[r2SCAN+rVV10] trimethyl(pyrrolidino)silane adsorbed on hydroxylated monoclinic ZrO2(-111), with 4.5 bridging OH per nm², non-dissociative adsorption, θ = 0.75 nm⁻²: shortest interfacial H-Zr bond, adsorbate H to substrate Zr = 2.67 Å, shortest H-bond distance r(H···N), surface O-H donor = 1.76 Å, largest Si-N bond length change upon adsorption = 0.032 Å, largest C-N bond length change upon adsorption = 0.022 Å, largest Δr(C–C) upon adsorption = -0.011 Å